DFT results

r2SCAN meta-GGA run on inverse Heusler Fe2RhGe, (110) slab finished: work function Φ = 4.72 eV
r2SCAN meta-GGA run on tetragonal Co3Pt2Cu3 (space group P4mm) finished: maximum atomic magnetic moment μ_max = 2.14 μB, magnetisation μ0M = 0.79 T, abs(P(EF)) = 60 %, min(E_non-FM) − EFM = 11 meV per magnetic atom
r2SCAN+rVV10 run on trigonal PtIn2Se5 (space group P-3m1) finished: formation energy = -0.56 eV atom⁻¹
r2SCAN+rVV10 run on C15 HfCr2 finished: density ρ = 10.78 g/cm³, decomposition energy (negative if stable) = 79 meV per atom, atomisation energy per atom = 4.65 eV atom⁻¹, N(EF) = 0.49 per eV per atom; vs measured: HfCr2 (C14, P63/mmc): density = 10.2 g/cm³